Simulation summary

At the r²SCAN level, the (001) face of La9Pt26B10 in I4/mmm shows a specific surface energy of 1.3 J m⁻². According to r2SCAN+rVV10, the (031) face of TlIn2F7 in Imm2 has a specific surface energy of 0.6 J m⁻².